Calculated properties

Within DFT-r2SCAN, sp²-bonded a-BN with one extra K atom (total cell charge +1, mean over cells of the lowest-energy site) (remark: this method missed its lab check; the glass is a bond-switching model; the guest binds to a flaw of the glass in some cells) is found to have a d_min(K–X), X = any neighbouring atom of 2.73 Å.
Within DFT-r2SCAN, the K interstitial defect in hydrogenated a-C with 36 at.% H (total cell charge +1, mean over cells of the lowest-energy site) (remark: this method missed its lab check; the glass is a bond-switching model) is found to have a d_min(K–X), X = any neighbouring atom of 2.65 Å.